First-principles data

Crystal, System, Method, Remark, Result
(11-21)[1-100] symmetric tilt boundary in hexagonal close-packed Ru, "laterally clamped tension normal to the boundary at 0 K, bicrystal with 40 sites, least width 4.7 Å, boundary spacing 13 Å, 450 eV energy cutoff, clean bicrystal length as gauge length, tension counted positive", GGA-PBEsol, not fully relaxed, normal stress (at 13.5% strain) 25.1 GPa; normal stress (at 15% strain) 26.5 GPa
"Σ9 (221) symmetric tilt boundary about [1-10] in fcc Cu, with S on a Cu site", "1 S atom per 0.39 nm² of GB, loaded normal to the GB at 0 K, lateral dimensions fixed, 80-site bicrystal, minimum width 5.1 Å, GB spacing 12 Å, strain relative to the clean bicrystal length, tension positive", GGA-PBEsol, not fully relaxed, normal stress (at 21% strain) 8.4 GPa
Zr substituting for Ni at the Σ5 (210)[001] symmetric tilt grain boundary in CsCl-type NiAl, "one Zr atom per 0.37 nm² of boundary, pulled along its normal at 0 K with the lateral lattice held, 88-site bicrystal 5.7 Å across at its narrowest with boundaries 14 Å apart, strain counted from the clean bicrystal's length, tension positive", GGA-PBEsol, -, normal stress (at 0% strain) -6.9 GPa; normal stress (at 3% strain) -0.1 GPa; normal stress (at 6% strain) 4.9 GPa; normal stress (at 9% strain) 9.5 GPa
defect-free single crystal of body-centered cubic Mo, "tension normal to (332) at 0 K, lateral lattice fixed, no shear, smallest cell so no slip is possible, tensile stress positive", r2SCAN meta-GGA, -, normal stress (at 18% strain) 38.6 GPa; normal stress (at 21% strain) 41.2 GPa; normal stress (at 24% strain) 43.0 GPa; normal stress (at 27% strain) 44.4 GPa; normal stress (at 30% strain) 45.4 GPa; normal stress (at 33% strain) 45.8 GPa
interstitial O at the (11-21)[1-100] symmetric tilt grain boundary in hcp Ti, "1 O atom per 0.25 nm² of GB, loaded normal to the GB at 0 K, lateral dimensions fixed, 36-site bicrystal, minimum width 5.1 Å, GB spacing 13 Å, strain relative to the clean bicrystal length, tension positive", RPBE, "a lower structure of the boundary may exist; the cell's two boundaries interact; the boundary hardly binds this guest, so it's unlikely to reach this coverage; a rearranged structure's, as it has already given way in part", normal stress (at 24% strain) 15.0 GPa; normal stress (at 27% strain) 15.5 GPa; normal stress (at 30% strain) 15.6 GPa
Ga substituting for Al at the Σ5 (210)[001] symmetric tilt grain boundary in fcc Al, "one Ga atom per 0.18 nm² of boundary, pulled along its normal at 0 K with the lateral lattice held, 32-site bicrystal 4.0 Å across at its narrowest with boundaries 15 Å apart, strain counted from the clean bicrystal's length, tension positive", r2SCAN meta-GGA, not fully relaxed, normal stress (at 18% strain) 5.2 GPa
Ni substituting for W at the Σ9 (114)[1-10] symmetric tilt grain boundary in bcc W, "one Ni atom per 0.21 nm² of boundary, pulled along its normal at 0 K with the lateral lattice held, 34-site bicrystal 4.5 Å across at its narrowest with boundaries 13 Å apart, strain counted from the clean bicrystal's length, tension positive", GGA-PBEsol, not fully relaxed, normal stress (at 15% strain) 18.7 GPa
the Σ3 (111)[1-10] symmetric tilt grain boundary in fcc Au, "pulled along its normal at 0 K with the lateral lattice held, 12-site bicrystal 2.9 Å across at its narrowest with boundaries 14 Å apart, 450 eV cutoff, strain counted from the clean bicrystal's length, tension positive", r2SCAN meta-GGA, "a rearranged structure's, as it has already given way in part", normal stress (at 12% strain) 9.0 GPa; normal stress (at 15% strain) 9.5 GPa; normal stress (at 18% strain) 11.7 GPa; normal stress (at 18.75% strain) 10.2 GPa; normal stress (at 19.5% strain) 10.1 GPa
the Σ3 (112)[1-10] symmetric tilt grain boundary in fcc Ir, "pulled along its normal at 0 K with the lateral lattice held, 32-site bicrystal 2.7 Å across at its narrowest with boundaries 13 Å apart, 450 eV cutoff, strain counted from the clean bicrystal's length, tension positive", GGA-PBEsol, not fully relaxed, normal stress (at 15% strain) 26.4 GPa; normal stress (at 18% strain) 26.1 GPa; normal stress (at 21% strain) 25.1 GPa